GGA-PBEsol run on Ga2B4As3Sb3 in P3m1, no. 156, neutral As-site vacancy (VAs) (next to 1 B), 36-atom host supercell finished: theoretical electronic gap between occupied and empty levels = 0.000 eV
optPBE-vdW run on Sc6WSb2 in P31m, no. 157 finished: theoretical electronic gap between occupied and empty levels = 0.000 eV
r2SCAN0 run on Rb2K2RhO4 in C2/m, no. 12, Cr-on-Rh substitution (CrRh), substituted fraction x = 1/4 finished: theoretical electronic gap between occupied and empty levels = 2.273 eV, net μ_spin per cell = 9 μ_B, highest spin moment of any atom = 1.589 μ_B
HSE run on ferroelectric LiTaO3 in R3c, no. 161, Co-on-Ta substitution (CoTa), substituted fraction x = 1/8 finished: theoretical electronic gap between occupied and empty levels = 0.000 eV, net μ_spin per cell = 4 μ_B, highest spin moment of any atom = 2.836 μ_B